DFT results

orthorhombic intermetallic Au₃Ag₄ in #71
functional: DFT (PBEsol)
lowest q = 0 optical phonon frequency ν_opt (minus sign if imaginary): 37.33 cm^-1